First-principles data

substitutional Zn on the Ti site in amorphous Ti₄₂C₁₇N₄₁ (mean over sites) was studied in PBEsol on r²SCAN geometries (remark: not checked against measurements; a learned potential made the glass; some hops end in hardly any well; other atoms move most in some hops; some hops differ from the host atom's; sites were chosen for an easy hop of the host's atom), where its activation energy offset from titanium self-diffusion by vacancy hopping (migration energy difference minus vacancy binding energy) equals -1.30 eV.